Relaxed structures from a DFT study of HNMe2 adsorbed on Pt(111), with a quarter layer of O in fcc hollows (2×2)

They can include metastable forms and reference structures, such as a clean host or a free molecule. Learned potentials proposed many of the starting structures, and made any amorphous part.

A slab (C2H7NO4Pt64), relaxed in r2SCAN+rVV10 with the first 32 atoms held:
78
Lattice="11.1024 0 0 -5.5512 9.615 0 0 0 29" pbc="T T F"
Pt 0 1.603 5
Pt 2.776 1.603 5
Pt 5.551 1.603 5
Pt 8.327 1.603 5
Pt -1.388 4.006 5
Pt 1.388 4.006 5
Pt 4.163 4.006 5
Pt 6.939 4.006 5
Pt -2.776 6.41 5
Pt 0 6.41 5
Pt 2.776 6.41 5
Pt 5.551 6.41 5
Pt -4.163 8.814 5
Pt -1.388 8.814 5
Pt 1.388 8.814 5
Pt 4.163 8.814 5
Pt 1.388 0.801 7.266
Pt 4.163 0.801 7.266
Pt 6.939 0.801 7.266
Pt 9.715 0.801 7.266
Pt 0 3.205 7.266
Pt 2.776 3.205 7.266
Pt 5.551 3.205 7.266
Pt 8.327 3.205 7.266
Pt -1.388 5.609 7.266
Pt 1.388 5.609 7.266
Pt 4.163 5.609 7.266
Pt 6.939 5.609 7.266
Pt -2.776 8.012 7.266
Pt 0 8.012 7.266
Pt 2.776 8.012 7.266
Pt 5.551 8.012 7.266
Pt -1.35 2.386 9.506
Pt 4.203 2.378 9.5
Pt -2.74 4.786 9.514
Pt 0.034 4.781 9.502
Pt 2.805 4.792 9.505
Pt 5.593 4.788 9.497
Pt -4.128 7.184 9.496
Pt 1.43 7.184 9.494
Pt -5.523 9.597 9.504
Pt -2.735 9.594 9.498
Pt 0.033 9.597 9.508
Pt 2.82 9.596 9.497
Pt 1.432 2.378 9.622
Pt 6.977 2.379 9.623
Pt -1.348 7.191 9.62
Pt 4.204 7.188 9.628
Pt 4.218 3.974 11.735
Pt -4.106 8.781 11.735
Pt 1.447 8.78 11.735
Pt 8.324 1.593 11.85
Pt -1.341 3.977 11.786
Pt 0.011 6.417 11.825
Pt 0.104 1.593 11.854
Pt 2.782 1.598 11.854
Pt 5.65 1.601 11.871
Pt 1.445 3.917 11.854
Pt 6.975 3.917 11.864
Pt -2.684 6.421 11.858
Pt 2.88 6.412 11.872
Pt 5.554 6.409 11.856
Pt -1.337 8.732 11.865
Pt 4.214 8.725 11.872
O 4.216 0.77 13.015
O 9.77 0.775 13.009
O 1.435 5.573 13.016
O 6.993 5.576 13.011
H -1.314 4.021 13.595
H -1.278 6.612 14.323
H -0.563 2.938 14.832
C -1.11 3.876 14.786
H 0.546 5.011 15.009
H -2.128 3.791 15.166
N -0.419 4.953 15.315
C -1.083 6.234 15.345
H -2.044 6.139 15.853
H -0.465 6.961 15.869

A slab (C2H7NO4Pt64), relaxed in rev-vdW-DF2 with the first 32 atoms held:
78
Lattice="11.1835 0 0 -5.5917 9.6852 0 0 0 29.2117" pbc="T T F"
Pt 0 1.615 5.037
Pt 2.796 1.615 5.037
Pt 5.591 1.615 5.037
Pt 8.388 1.615 5.037
Pt -1.398 4.035 5.037
Pt 1.398 4.035 5.037
Pt 4.193 4.035 5.037
Pt 6.99 4.035 5.037
Pt -2.796 6.457 5.037
Pt 0 6.457 5.037
Pt 2.796 6.457 5.037
Pt 5.592 6.457 5.037
Pt -4.193 8.878 5.037
Pt -1.398 8.878 5.037
Pt 1.398 8.878 5.037
Pt 4.193 8.878 5.037
Pt 1.398 0.807 7.319
Pt 4.193 0.807 7.319
Pt 6.99 0.807 7.319
Pt 9.786 0.807 7.319
Pt 0 3.228 7.319
Pt 2.796 3.228 7.319
Pt 5.592 3.228 7.319
Pt 8.388 3.228 7.319
Pt -1.398 5.65 7.319
Pt 1.398 5.65 7.319
Pt 4.193 5.65 7.319
Pt 6.99 5.65 7.319
Pt -2.796 8.07 7.319
Pt 0 8.07 7.319
Pt 2.796 8.07 7.319
Pt 5.592 8.07 7.319
Pt -1.364 2.393 9.55
Pt 0.041 4.827 9.55
Pt 4.224 2.398 9.556
Pt -2.773 4.829 9.571
Pt 2.818 4.836 9.568
Pt 5.624 4.829 9.565
Pt -4.166 7.242 9.566
Pt 1.432 7.267 9.601
Pt -5.575 9.669 9.568
Pt -2.761 9.67 9.556
Pt 0.045 9.659 9.611
Pt 2.81 9.653 9.601
Pt 1.435 2.4 9.683
Pt 7.019 2.409 9.683
Pt -1.373 7.244 9.683
Pt 4.229 7.243 9.693
Pt -1.348 4.006 11.801
Pt 4.241 4.011 11.813
Pt -4.15 8.849 11.813
Pt 0.102 1.62 11.932
Pt 2.792 1.616 11.923
Pt 5.669 1.633 11.919
Pt 8.399 1.633 11.883
Pt 1.443 3.943 11.932
Pt 7.03 3.961 11.946
Pt -0.011 6.436 11.883
Pt -2.711 6.458 11.946
Pt 2.89 6.453 11.94
Pt 5.592 6.456 11.937
Pt -1.376 8.801 11.921
Pt 4.244 8.797 11.94
Pt 1.428 8.861 12.023
O 4.237 0.782 13.103
O 9.846 0.789 13.092
O 1.443 5.605 13.092
O 7.037 5.622 13.113
N 1.504 8.82 14.23
H 2.392 8.313 14.341
H 8.097 0.992 14.514
H 0.414 7.015 14.519
H 6.317 1.035 14.731
H -0.528 8.526 14.731
C 7.23 0.451 14.905
C 0.439 8.037 14.907
H 7.356 0.288 15.989
H 0.644 8.014 15.991

A slab (C2H7NO4Pt64), relaxed in vdW-DF2 with the first 32 atoms held:
78
Lattice="11.6431 0 0 -5.8215 10.0832 0 0 0 30.4123" pbc="T T F"
Pt 0 1.681 5.244
Pt 2.911 1.681 5.244
Pt 5.821 1.681 5.244
Pt 8.732 1.681 5.244
Pt -1.456 4.201 5.244
Pt 1.456 4.201 5.244
Pt 4.366 4.201 5.244
Pt 7.277 4.201 5.244
Pt -2.911 6.722 5.244
Pt 0 6.722 5.244
Pt 2.911 6.722 5.244
Pt 5.821 6.722 5.244
Pt -4.366 9.243 5.244
Pt -1.456 9.243 5.244
Pt 1.456 9.243 5.244
Pt 4.366 9.243 5.244
Pt 1.456 0.84 7.62
Pt 4.366 0.84 7.62
Pt 7.277 0.84 7.62
Pt 10.188 0.84 7.62
Pt 0 3.361 7.62
Pt 2.911 3.361 7.62
Pt 5.821 3.361 7.62
Pt 8.732 3.361 7.62
Pt -1.456 5.882 7.62
Pt 1.456 5.882 7.62
Pt 4.366 5.882 7.62
Pt 7.277 5.882 7.62
Pt -2.911 8.402 7.62
Pt 0 8.402 7.62
Pt 2.911 8.402 7.62
Pt 5.821 8.402 7.62
Pt -1.409 2.482 9.936
Pt 4.399 2.487 9.943
Pt 0.055 5.024 9.938
Pt -2.882 5.027 9.965
Pt 2.931 5.034 9.961
Pt 5.86 5.025 9.955
Pt -4.329 7.535 9.958
Pt 1.5 7.567 10.006
Pt 0.056 10.045 10.014
Pt 2.932 10.042 9.995
Pt -5.799 10.063 9.963
Pt -2.858 10.062 9.951
Pt 1.503 2.484 10.077
Pt 7.315 2.506 10.066
Pt -1.423 7.537 10.074
Pt 4.417 7.535 10.083
Pt -1.385 4.157 12.272
Pt 4.424 4.165 12.285
Pt -4.298 9.202 12.293
Pt 5.941 1.71 12.412
Pt 8.731 1.713 12.376
Pt -0.033 6.703 12.391
Pt 0.148 1.689 12.474
Pt 2.888 1.683 12.46
Pt 1.516 4.047 12.462
Pt 7.329 4.082 12.465
Pt -2.778 6.73 12.477
Pt 3.061 6.721 12.463
Pt 5.806 6.73 12.465
Pt -1.411 9.109 12.463
Pt 4.44 9.113 12.461
Pt 1.512 9.209 12.53
O 4.437 0.804 13.537
O 10.241 0.812 13.529
O 1.511 5.823 13.512
O 7.339 5.84 13.555
H 2.615 8.884 14.945
N 1.656 9.22 14.853
H 8.152 1.146 15.084
H 0.927 7.248 15.192
H 6.407 0.901 15.345
H -0.281 8.541 15.387
C 7.401 0.487 15.509
C 0.754 8.253 15.565
H 7.578 0.378 16.583
H 0.96 8.287 16.639
